| Compound | Space group | Theory | Wire-grid extinction ratio at 193 nm [dB] | Wire-grid transmittance at 193 nm [%] |
|---|---|---|---|---|
| Zn2TiSnN4 | Pmn21 | Meep, on r²SCAN with the gap of HSE06 | 29.8 | 27 |
| La7 Mg2 N8 | #166 | Meep, on r²SCAN | 38.6 | 26 |